r²SCAN predicts that Ca₂Co₂CuO₅ [Amm2] (remark: doubtful: the cell and its end members may not have kept one structure) has a formation energy referenced to the Cmmm phases of Ca₂Cu₃O₅ and Ca₂Co₃O₅ of 0.917 meV per atom.